Calculated properties

amorphous SiO2 with 4.1 OH groups/nm², C atom (in a molecule with no bond to the surface; bonded to 2 H and 2 C; 1.3 Å below the adsorbate-free surface's top heavy atom) of intact adsorbed BuSH, coverage 0.69 per nm² by r2SCAN ΔSCF on r2SCAN+rVV10 geometries (remark: not checked against measurements; one small patch, and a learned potential made the glass; the surface is metastable, as it has a lower form) → core-level C 1s binding-energy shift (relative to C bonded to 2 H and 2 C in gaseous BuSH, 1.52 and 1.53 Å from its heavy neighbours) -0.83 eV, initial-state part of the C 1s shift (relative to C bonded to 2 H and 2 C in gaseous BuSH, 1.52 and 1.53 Å from its heavy neighbours) 0.03 eV, final-state (screening) part of the C 1s shift (relative to C bonded to 2 H and 2 C in gaseous BuSH, 1.52 and 1.53 Å from its heavy neighbours) -0.86 eV
Al2O3 (amorphous, 7.2 surface F per nm²), C atom (bonded to 3 H and C) of intact adsorbed acetic acid, coverage 0.90 per nm² by HSE06 ΔSCF on r2SCAN+rVV10 geometries (remark: not checked against measurements; one small patch, and a learned potential made the glass; the surface is metastable, as it has a lower form) → C 1s core-electron binding energy shift (ΔCEBE) relative to C bound to 3 H and C in an isolated AcOH molecule 1.15 eV
0.25 ML O(hcp)/Ru(0001)-(2×2), C atom (bonded to 3 H and N; one of 10 alike) of intact adsorbed Ta(NMe2)5, coverage 0.99 per nm² by PBEsol ΔSCF on r2SCAN+rVV10 geometries (remark: not checked against measurements; the hole is probably overscreened in this small cell) → C 1s binding energy shift relative to C bonded to 3 H and N in gas-phase Ta(NMe2)5, with the work function of the adsorbate-free surface added 0.24 eV
hydroxylated m-HfO2(-111) slab with 2.3 singly coordinated and 2.3 bridge-bonded OH groups per nm² of surface, C atom (in C10H24MoN3; bonded to N and 3 C; C-N 1.49 Å, C-C 1.53 to 1.54 Å) of the adsorbed product of the step O-H* + Mo(NtBu)2(NMe2)2 → O-Mo(NtBu)2(NMe2)* + HNMe2, coverage 0.76 per nm² by HSE06 ΔSCF on r2SCAN+rVV10 geometries (remark: not checked against measurements; the product may have lower forms) → core-level C 1s binding-energy shift (relative to C bonded to N and 3 C in gaseous Mo(NtBu)2(NMe2)2) -0.34 eV
bare Mo(110), C atom (bonded to 2 H, C and Ru, and to 3 Mo of the surface) of intact adsorbed (2,4-dimethylpentadienyl)(ethylcyclopentadienyl)ruthenium, coverage 0.89 per nm² by RPBE ΔSCF on r2SCAN+rVV10 geometries (remark: not checked against measurements; partly dissociated, with a bond stretched by over 18%) → core-level C 1s binding-energy shift (relative to C bonded to 2 H, C and Ru in gaseous Ru(EtCp)(dmpd), after adding the adsorbate-free surface's work function) 0.40 eV